crystal, space group, method, remark, result, measured
Cu(111) on Al2O3(11−20) (corundum structure), -, r2SCAN+rVV10 with HSE06 band edges, -, electron Schottky barrier 3.28 eV, "Cu on Al2O3 (amorphous): Schottky barrier for electrons 3.6 eV (ALD film on (100) Si, not crystallized, internal photoemission)"
P4/nmm LaOCl(001) on Cmce LaOS(201), -, r2SCAN+rVV10, -, work per unit area to separate the interface into two free surfaces 0.606 J/m2; d_min (film–substrate) 2.38 Å; interface dipole barrier 0.590 eV, -
"tetragonal yttrium disilicide (001)/strontium oxide (100) stack, coincidence cell 2", -, r2SCAN+rVV10, -, d_min (film–substrate) 1.79 Å; interface dipole barrier 2.97 eV, -
zinc selenide (110)/zinc germanium arsenide (110) stack, -, r2SCAN+rVV10, -, work per unit area to separate the interface into two free surfaces 1.27 J/m2; d_min (film–substrate) 2.39 Å; interface dipole barrier -0.0167 eV, -
"rhodium (111)/osmium (0001) stack, coincidence cell 2", -, r2SCAN+rVV10, -, work per unit area to separate the interface into two free surfaces 5.22 J/m2; d_min (film–substrate) 2.48 Å; work function difference (Rh minus Os) -0.292 eV, -
hexagonal Y3Ni2IrAl3 intermetallic, "P-62m, no. 189", r²SCAN, -, atomic volume 18.6 Å^3/atom, -
cubic zinc sulfide (110) contacted by Cu3Sn (100), -, r2SCAN+rVV10 with HSE06 band edges, this method failed a lab check: a barrier's change between two metals on one substrate, electron Schottky barrier 1.39 eV; hole Schottky barrier 2.02 eV, -
"rhombohedral alumina (0001) contacted by bcc tungsten (110), coincidence cell 3", -, r2SCAN+rVV10 with HSE06 band edges, this method failed a lab check: a barrier's change between two metals on one substrate, electron Schottky barrier 4.68 eV; hole Schottky barrier 3.52 eV, "W on Al2O3: Schottky barrier for electrons 3.9 eV (film, STM hot-electron injection)"
tetragonal RbBaZn[B(OH)4]F4, "I-4, no. 82", r²SCAN, -, ρ_calc 3.48 g/cm^3; cohesive energy per atom 4.44 eV/atom, -
orthorhombic vanadium boride (V5B6), "Amm2, no. 38", r²SCAN, -, incompressibility 292 GPa, -
copper tantalum selenide (110)/zinc gallate (110) stack, -, r2SCAN+rVV10, -, work per unit area to separate the interface into two free surfaces 1.16 J/m2; d_min (film–substrate) 2.06 Å; interface dipole barrier -0.207 eV, -
cubic zinc sulfide (100)/calcium oxide (100) stack, -, r2SCAN+rVV10, -, work per unit area to separate the interface into two free surfaces 0.911 J/m2; d_min (film–substrate) 1.96 Å; interface dipole barrier 2.26 eV, -
Pm-3m BaSnO3(100) on I4/mmm Ba2SnO4(001), -, r2SCAN+rVV10 with HSE06 band edges, -, valence band step from Ba2SnO4 to BaSnO3 -0.133 eV; conduction band step from Ba2SnO4 to BaSnO3 -1.97 eV, -
"lead titanate/sodium antimonate heterojunction, pseudomorphic on CaTiO3(001)", -, a dielectric-dependent hybrid+SOC, -, valence band step from NaSbO3 to PbTiO3 2.42 eV; theoretical band gap of PbTiO3 2.16 eV; theoretical band gap of NaSbO3 3.93 eV, -
strontium fluoride (111)/cadmium cyanamide (01-12) stack, -, r2SCAN+rVV10, -, work per unit area to separate the interface into two free surfaces 0.620 J/m2; d_min (film–substrate) 2.30 Å; interface dipole barrier -0.294 eV, -
"R-3m PtCoO2(11-20) on P63/mmc WSe2(0001), fit 2", -, r2SCAN+rVV10, this method failed a lab check: work of separation, work per unit area to separate the interface into two free surfaces 0.666 J/m2, -